{"formula": "orthorhombic NiVAlO4", "sg": "Imma", "xc": "r2SCAN", "largest spin moment on one atom [μB]": 1.770}